{"formula": "monoclinic HfO2", "sg": "P21/c", "case": "Ta on Hf's site next to interstitial H, charge +1, spin 1/2, about C1 symmetry, nucleus: Hf with 7 O at 2.04 to 2.24 Å, 3.41 Å from the atom with the most spin", "xc": "HSE06 hybrid DFT", "remark": "hardly checked against measurements for such a metal; this charge is never the stable one; the isotropic part lacks core polarization", "Hf-177 isotropic HFCC [MHz]": 8.69, "¹⁷⁷Hf anisotropic hyperfine parameter b (A∥ = a + 2b) [MHz]": -0.21}
{"formula": "HfZrO4", "sg": "Pc", "case": "Y on Hf's site next to interstitial H, polar orthorhombic phase, Hf and Zr in alternate (001) planes, charge -1, spin 1/2, about C1 symmetry, nucleus: Hf with 7 O at 2.06 to 2.20 Å, 3.38 Å from the atom with the most spin", "xc": "HSE06 hybrid DFT", "remark": "hardly checked against measurements for such a metal; this charge is never the stable one; the isotropic part lacks core polarization", "Hf-177 isotropic HFCC [MHz]": -5.83, "¹⁷⁷Hf anisotropic hyperfine parameter b (A∥ = a + 2b) [MHz]": 1.49}